Calculations on CH₃N₅OZn (Pbcm) with r2SCAN+rVV10 yield an average Bader volume of Zn of 11.1 Å3, an average Bader volume of C of 4.7 Å3, an average Bader volume of O of 16.4 Å3, an average Bader volume of N of 13.1 Å3 and an average Bader volume of H of 2.6 Å3.
With DFT (r2SCAN), we obtain for Zr₂Ti₃Ni₂ (C2/m) an average Bader volume of Zr of 17.5 Å3, an average Bader volume of Ti of 14.1 Å3 and an average Bader volume of Ni of 20.9 Å3.
Calculations on BaLaCuRuO₆ (I-4) with r2SCAN+U yield an average Bader volume of Ba of 20.3 Å3, an average Bader volume of La of 18.1 Å3, an average Bader volume of Cu of 8.8 Å3, an average Bader volume of Ru of 9.7 Å3 and an average Bader volume of O of 11.7 Å3.
Calculations on Ba5Ga2Ge (I4/mcm) with DFT (r2SCAN) yield an average Bader volume of Ba of 35.4 Å3, an average Bader volume of Ga of 40.3 Å3 and an average Bader volume of Ge of 54.6 Å3.
Calculations on Ruddlesden–Popper K₂La₂Ti₃O₁₀ with DFT (r2SCAN) yield an average Bader volume of K of 18.7 Å3, an average Bader volume of La of 17.4 Å3, an average Bader volume of Ti of 6.8 Å3 and an average Bader volume of O of 13.1 Å3.
Calculations on BaSrGaGe (Amm2) with DFT (r2SCAN) yield an average Bader volume of Ba of 31.6 Å3, an average Bader volume of Sr of 23.6 Å3, an average Bader volume of Ga of 36.4 Å3 and an average Bader volume of Ge of 38.3 Å3.
With DFT (r2SCAN), we obtain for SrCoGe₂ (Cmcm) an average Bader volume of Sr of 18.0 Å3, an average Bader volume of Co of 15.4 Å3 and an average Bader volume of Ge of 22.7 Å3.
Calculations on La₆FeGe₂ (P-62m) with DFT (r2SCAN) yield an average Bader volume of La of 27.1 Å3, an average Bader volume of Fe of 27.6 Å3 and an average Bader volume of Ge of 34.5 Å3.
Calculations on Ni₂AlSi (P4/mmm) with DFT (r2SCAN) yield an average Bader volume of Ni of 14.1 Å3, an average Bader volume of Al of 6.3 Å3 and an average Bader volume of Si of 10.6 Å3.
With DFT (r2SCAN), we obtain for RbY₃F₁₀ (Fm-3m) an average Bader volume of Rb of 23.1 Å3, an average Bader volume of Y of 11.7 Å3 and an average Bader volume of F of 13.6 Å3.
With DFT (r2SCAN), we obtain for NaMg₃Si₄O₁₁F (C2) an average Bader volume of Na of 8.9 Å3, an average Bader volume of Mg of 4.7 Å3, an average Bader volume of Si of 2.8 Å3, an average Bader volume of O of 15.8 Å3 and an average Bader volume of F of 15.1 Å3.
Calculations on Li₅PS₄Cl₂ (Amm2) with DFT (r2SCAN) yield an average Bader volume of Li of 3.7 Å3, an average Bader volume of P of 10.4 Å3, an average Bader volume of S of 32.2 Å3 and an average Bader volume of Cl of 32.4 Å3.
With DFT (r2SCAN), we obtain for Ni5Zn6 (Immm) an average Bader volume of Ni of 12.3 Å3 and an average Bader volume of Zn of 12.2 Å3.
Calculations on CaYGa2Al2 (P-3m1) with DFT (r2SCAN) yield an average Bader volume of Ca of 15.6 Å3, an average Bader volume of Y of 17.1 Å3, an average Bader volume of Ga of 34.9 Å3 and an average Bader volume of Al of 16.8 Å3.
Calculations on C₃₂H₃₀CoN₂O₁₀ (P-1) with r2SCAN+rVV10 yield an average Bader volume of N of 13.7 Å3, an average Bader volume of H of 5.7 Å3, an average Bader volume of Co of 9.4 Å3, an average Bader volume of C of 9.7 Å3 and an average Bader volume of O of 16.8 Å3.
With r2SCAN+U, we obtain for Na2UBr6 (P-3m1) an average Bader volume of Na of 9.8 Å3, an average Bader volume of U of 20.3 Å3 and an average Bader volume of Br of 42.3 Å3.
Calculations on Cs₄USe₄ (I-42m) with r2SCAN+rVV10 yield an average Bader volume of Cs of 41.5 Å3, an average Bader volume of U of 23.5 Å3 and an average Bader volume of Se of 49.3 Å3.
Calculations on PdAuBi (I4mm) with DFT (r2SCAN) yield an average Bader volume of Pd of 18.2 Å3, an average Bader volume of Au of 21.2 Å3 and an average Bader volume of Bi of 20.9 Å3.
With DFT (r2SCAN), we obtain for La₈IrAl₂ (C2/m) an average Bader volume of La of 28.9 Å3, an average Bader volume of Ir of 34.3 Å3 and an average Bader volume of Al of 35.7 Å3.
With DFT (r2SCAN), we obtain for BaAgO₂ (P4/mmm) an average Bader volume of Ag of 17.9 Å3, an average Bader volume of Ba of 22.6 Å3 and an average Bader volume of O of 13.3 Å3.
With r2SCAN+rVV10, we obtain for C₂H₁₂B₂N₂ (P2₁/c) an average Bader volume of C of 9.8 Å3, an average Bader volume of H of 6.7 Å3, an average Bader volume of B of 2.6 Å3 and an average Bader volume of N of 11.4 Å3.
Calculations on ZnBe₃Se₄ (P-43m) with DFT (r2SCAN) yield an average Bader volume of Zn of 13.7 Å3, an average Bader volume of Be of 2.4 Å3 and an average Bader volume of Se of 31.8 Å3.
Calculations on TiTaCuAu (P4mm) with DFT (r2SCAN) yield an average Bader volume of Ti of 10.3 Å3, an average Bader volume of Ta of 18.5 Å3, an average Bader volume of Cu of 13.3 Å3 and an average Bader volume of Au of 20.9 Å3.
Calculations on CuS2O7 (P-1) with r2SCAN+U yield an average Bader volume of Cu of 9.0 Å3, an average Bader volume of S of 3.7 Å3 and an average Bader volume of O of 15.6 Å3.